NbMoSe₄ (R3m, rhombohedral), 4/4 SL by r²SCAN+D3(BJ) => theoretical band gap Eg 0.00 eV
MgZnSn2Sb4 (I-4), 1 + 1 superlattice by r²SCAN+D3(BJ) (remark: doubtful: it includes the strain energy of another functional's geometry) => formation energy -0.12 eV atom⁻¹
VAu₂ (Immm, orthorhombic) by rMS-RPBEl => density of states within about 0.4 eV of the Fermi energy 0.648 states/eV per atom, spin polarization near the Fermi level 56.05 %, maximum local spin moment 1.885 μB
SrNiRuSiGe (P4̄m2, tetragonal), 2/2 SL by PBEsol (remark: doubtful: the k-mesh, or the interpolation on it, may be too coarse) => density of states within about 0.4 eV of the Fermi energy 0.472 states/eV per atom
Li₄Ni (I4/mmm, tetragonal) by LDA (remark: doubtful: it includes the strain energy of another functional's geometry) => formation energy 0.12 eV atom⁻¹
CsKCAs₂ (C2/m, monoclinic), 4/4 SL by DD-r²SCANH => theoretical band gap Eg 2.75 eV
PtCo₄ (I4/m, tetragonal) by r2SCAN => magnetic moment per atom 1.56 μB per atom
ordered MgSi₀.₅Ge₀.₅O₃ (C2/m, monoclinic), 1/1 SL by HSE06+BSE => n(589 nm) with excitonic effects 1.938